Calculated properties

optPBE-vdW gives AlCo3Pt (space group Imm2, no. 44) a net moment of 0.90 μB/atom.
DFT (r2SCAN) predicts that NiSbO2 (space group C222_1, no. 20) ((001)-layered antiferromagnetic order) has a net moment of 0.00 μB/atom.
DFT (PBEsol) predicts that ReLi4Cs2O6 (space group P-3m1, no. 164) has a net moment of 0.08 μB/atom.
DFT (r2SCAN) predicts that PtCo4Mn (space group P2/m, no. 10) (+4.5% strain along [100], no Poisson relaxation) has a net moment of 1.90 μB/atom.
hybrid DFT (HSE06) gives Sn2Gd2O7 (space group Fd-3m, no. 227) (under +3.6% shear between [110] and [001]) a net moment of 1.27 μB/atom.
DFT (PBEsol) gives CuNi5 (space group P-6m2, no. 187) a net moment of 0.47 μB/atom.
DFT (r2SCAN) gives RuLuBa2O6 (space group P4/mmm, no. 123) a net moment of 0.28 μB/atom.
DFT (r2SCAN) predicts that MoVO5 (space group P4/n, no. 85) has a net moment of 0.14 μB/atom.